Computed values

Calculations on GaNa3O6Rh2 (C2/m) with r2SCAN yield a mean Bader charge (Na) of 0.87 e, a mean Bader charge (Ga) of 1.91 e, a mean Bader charge (Rh) of 1.28 e and a mean Bader charge (O) of -1.18 e.
With r2SCAN, we obtain for CaIn4Sc3 (R-3m) a unscreened plasma energy of free electrons of 3.39 eV, a lowest plasmon of 12.28 eV, a sunlight absorbed by an opaque piece of 43 %, a daylight through a 10 nm film of 21 %, a width of hyperbolic range of 0.00 eV and a mean interband ε2 from 800 to 2500 nm of 30.
Calculations on AuPd3Sb6Te2 (R-3) with r2SCAN yield an elastic constant (C15) of 0.6 GPa.
With r2SCAN + SOC, we obtain for BiNaS2 (R-3m) a valence spin splitting of 0.00 meV, a valence spin splitting coefficient α of 0.00 eV Å, a conduction spin splitting of 0.00 meV and a conduction spin splitting coefficient α of 0.00 eV Å.
Calculations on CsNa2Au3Sb2 (R-3m) with r2SCAN+rVV10 yield a field gradient Vzz (Cs) of -2.22 ×10²¹ V/m², a field gradient's asymmetry (Cs) of 0.00, a quadrupole coupling size (Cs) of 0.184 MHz, a highest NQR line (Cs) of 0.039 MHz, a field gradient Vzz (Na) of 0.70 ×10²¹ V/m² and a field gradient's asymmetry (Na) of 0.00.
With r2SCAN, we obtain for Ga3La2Rh (Cm) an elastic constant (C44) of 34.9 GPa, an elastic constant (C55) of 25.8 GPa, an elastic constant (C66) of 20.5 GPa, an elastic constant (C15) of -7.7 GPa, an elastic constant (C25) of 17.4 GPa and an elastic constant (C35) of -1.8 GPa.
With r2SCAN+rVV10, we obtain for C8H8Cl2O6 (P21/c) a hole mass (along b) of 2.7 m_e and a hole mass (along c) of 4.5 m_e.
With r2SCAN+rVV10, we obtain for C8H8HoNO9 (P-1) a volume of 9.6 Å³/atom.